Computed values

formula; symmetry; functional; result
GaInN3Sc; P3m1; PBEsol on HSE06 bands + spin-orbit coupling; "hole mobility at 300 K (in the basal plane) 63.50 cm²/(V s); hole mobility at 300 K (along c) 95.19 cm²/(V s); hole mobility at 300 K (along the stress) 95.19 cm²/(V s); hole mobility at 300 K (across the stress, on average) 63.50 cm²/(V s)"
Ga2AlP2As; P3m1; PBEsol on HSE06 bands + spin-orbit coupling; "hole mobility at 300 K (in the basal plane) 324.7 cm²/(V s); hole mobility at 300 K (along c) 111.1 cm²/(V s); hole mobility at 300 K (in the strained plane, on average) 324.7 cm²/(V s); hole mobility at 300 K (normal to the strained plane) 111.1 cm²/(V s)"